DFT results

DFT (r2SCAN) gives ordered Sr1.5Ca0.5CuO3 [Cm] an average electron effective mass of 2.00 m_0.
DFT (r2SCAN) gives La2AgSn2 [P4/mbm] an optical reflectivity R at 450 nm of 45 %, an optical reflectivity R at 550 nm of 47 %, an optical reflectivity R at 633 nm of 48 % and an optical reflectivity R at 650 nm of 47 %.